| crystal | symmetry | system | theory | net spin moment of the cell [μB] | largest spin moment on one atom [μB] |
|---|---|---|---|---|---|
| AgNCO | R-3 | cadmium atom occupying a silver lattice site (Cd(Ag)), 8.33% Cd | r2SCAN meta-GGA | 1 | 0.177 |
| ScNaAs2O7 | C2 | neutral vacant arsenic site (Va(As)), 33-atom cell | r2SCAN meta-GGA | 1 | 0.380 |